Calculated properties

| Formula | Symmetry | System | Functional | Electronic density of states near the Fermi level (within about 0.2 eV) [states/eV per atom] |
|---|---|---|---|---|
| La5IrGa2 | Pbam | (100) surface, 7.9 Å film | GGA-PBEsol | 1.107 |
| MoSeTe3V | #12 | atomically thin sheet, 2L | HSE06 | 0.381 |